Computed values

crystal; system; theory; remark; In 1s binding energy shift in the initial-state approximation, relative to the In mean in the pristine film [eV]; defect-induced initial-state shift in the In 1s binding energy of the same atom [eV]
low-density a-InGaZnO4 (ρ = 5.53 g/cm³); "In atom (bonded to 6 O; 3.14 Å from the defect) at interstitial H (charge +1; as a hydroxyl; nearest metals Ga at 2.3 Å, Zn at 2.6 Å, Zn at 2.7 Å, Ga at 2.9 Å and In at 3.1 Å)"; r2SCAN meta-GGA; "not checked against measurements; a learned potential made the glass; without the cell's charged background, about 0.2 eV higher per unit of positive charge; with the core hole its sign may differ"; 0.17; 0.08